{"compound": "MgCdZnO3", "space_group": "P21/m", "system": "Cu substituting for Cd, 1 in 4", "method": "r2SCAN", "net spin magnetic moment per cell [μ_B]": 1, "maximum atom-resolved spin moment [μ_B]": 0.615}
{"compound": "Bi2Te2Se", "system": "sheet", "method": "PBEsol+D3(BJ)", "remark": "doubtful", "electron affinity (EA) [eV]": 4.68}
{"compound": "WAlAs", "space_group": "I4mm", "system": "(110) surface, 11.6 Å film", "method": "PBEsol", "electronic density of states near the Fermi level (within about 0.2 eV) [states/eV per atom]": 0.599}
{"compound": "rhombohedral Zr3CN", "space_group": "R3c", "method": "LDA", "remark": "doubtful: it includes the strain energy of another functional's geometry", "enthalpy of formation [eV per atom]": -1.22}
{"compound": "trigonal V2S3Se", "space_group": "P3m1", "method": "PBE+D3(BJ)", "lattice parameter a [Å]": 3.180, "c [Å]": 11.78}
{"compound": "tetragonal Zn2SeS", "space_group": "P-4m2", "method": "RPBE", "mean atomic volume [Å^3/atom]": 22.6}
{"compound": "monoclinic In2Cd2MgSiO8", "space_group": "Cm", "method": "SevenNet-0 (machine-learned potential)", "Debye temperature from elastic constants [K]": 364.9}
{"compound": "SnPt2Se6", "space_group": "P-3m1", "system": "P substituting for Se (site 1 of 3), 1 in 24", "method": "r2SCAN+D3(BJ)", "lattice parameter a [Å]": 3.756, "c [Å]": 16.52, "avg. dopant–NN distance (3 neighbors) [Å]": 2.393, "ΔV_atom/V_atom [%]": -1.457}
{"compound": "NbSSe", "space_group": "P63mc", "system": "sheet, 3 layers", "method": "PBE+D3(BJ)", "cleavage energy E_cl [J m⁻²]": 0.56}
{"compound": "HfTi2N3", "space_group": "P-3m1", "system": "(10-10) surface, 10.6 Å film", "method": "r2SCAN+SOC", "theoretical bandgap [eV]": 0.00}
{"compound": "2H-AlCuO2", "space_group": "P6_3/mmc", "system": "(11-20) face, 7.1 Å thick layer", "method": "HSE06", "electron affinity (EA) [eV]": 2.59}
{"compound": "rhombohedral Sr2NCl", "space_group": "R-3m", "system": "C_N, 1 of 7 replaced", "method": "PBE", "theoretical widest gap in the density of states around E_F [eV]": 0.945, "theoretical energy gap between occupied and unoccupied states [eV]": 0.319}
{"compound": "rhombohedral Ni2Fe3", "space_group": "R-3m", "system": "(0001) face, 12.1 Å thick layer", "method": "PET-OMat-S (machine-learned potential)", "E_surf [J m⁻²]": 2.22}
{"compound": "In7As6Sb", "space_group": "R3m", "method": "PBEsol", "enthalpy of formation [eV per atom]": -0.16}
{"compound": "rhombohedral Zn5Se4Te", "space_group": "R3m", "system": "(11-20) face, 4.0 Å thick layer", "method": "SCAN", "electron affinity (EA) [eV]": 2.99}
{"compound": "W2MoReSe7S", "system": "sheet", "method": "PBEsol", "enthalpy of formation [eV per atom]": -0.52}
{"compound": "trigonal Ag2Au", "space_group": "P-3m1", "system": "(0001) face, 21.7 Å thick layer", "method": "revPBE", "E_surf [J m⁻²]": 0.80}
{"compound": "β-Ge3N4", "space_group": "P6_3/m", "system": "(0001) face, 7.8 Å thick layer", "method": "PET-OMat-S+D3(BJ) (machine-learned potential)", "E_surf [J m⁻²]": 2.26}
{"compound": "TiWTe4", "system": "free-standing 2D crystal", "method": "MACE-MPA-0 (machine-learned potential)", "enthalpy of formation [eV per atom]": -0.35}
{"compound": "KHgAs", "space_group": "P63/mmc", "system": "neutral As vacancy, 24-atom cell, from the pure elements", "method": "PBEsol", "defect formation energy [eV]": 1.42}
{"compound": "cubic LiPtSc2", "space_group": "Fm-3m", "system": "(1 1 0) face, 4.7 Å thick layer", "method": "MACE-MPA-0 (machine-learned potential)", "E_surf [J m⁻²]": 0.98}
{"compound": "In2PSb", "system": "film, in (11-20) orientation,, ≈9-Å-thick layer, film plane {110} in the underlying cubic frame, outermost Sb exchanged for As", "method": "PBE", "E_vac − E_VBM [eV]": 4.99}
{"compound": "orthorhombic VWO4", "space_group": "Cmmm", "system": "(0 1 0) face, 13.7 Å thick layer", "method": "PBE", "mean nearest-neighbour distance [Å]": 1.951, "separation of the film's two opposite outermost atomic planes [Å]": 13.19, "min. internuclear distance [Å]": 1.856}
{"compound": "cinnabar CdTe", "system": "(10-10) face, 5.2 Å thick layer", "method": "PBE", "remark": "doubtful: it includes the strain energy of another functional's geometry", "E_surf [J m⁻²]": 0.20}